DFT results

Q: What does r2SCAN molecular dynamics give for the recoil ejection of HfCl3 from the surface of amorphous HfO2 with 6.7 OH per nm², then modified (added HCl: 5.0 per nm²) (8.154 eV outward normal kick, whole HfCl3 moiety with shared ligands, anchored by 4 Hf-O and 1 Cl-Hf bonds, Hf 1.85 Å below the highest atom, 1.19 nm² cell, 0 K, 1 trajectory) (remark: may be off, as the trajectory didn't conserve energy well; a learned potential made the glass)?
A: The polar emission angle of HfCl3(OH) on clearing the surface is 21 °, the E_trans,∥(HfCl3(OH)) on clearing the surface is 0.06 eV, the E_kin (rot. + vib.) of the outgoing HfCl3(OH) as it escapes the surface is 0.85 eV, the slab kinetic energy as HfCl3(OH) clears the surface is 1.77 eV and the largest displacement of any substrate atom when the HfCl3(OH) fragment breaks free of the surface is 3.91 Å.

Q: What does r2SCAN molecular dynamics give for the recoil ejection of MgF4 from the surface of initially bare MgO(100), then modified (O replaced by 2 F: 8.5 per nm²) (kick along the outward normal to the group MgF4 as a whole with ligands that it shared with its neighbours, which has 1 Mg-O and 6 F-Mg bonds to the surface and whose Mg is outermost, 1.41 nm² cell at 0 K, one trajectory after a recoil of 11.25 eV)?
A: The polar emission angle of MgF2 on clearing the surface is 15 °, the E_trans,∥(MgF2) on clearing the surface is 0.03 eV, the E_kin (rot. + vib.) of the outgoing MgF2 as it escapes the surface is 0.20 eV, the slab kinetic energy as MgF2 clears the surface is 2.00 eV and the largest displacement of any substrate atom when the MgF2 fragment breaks free of the surface is 4.02 Å.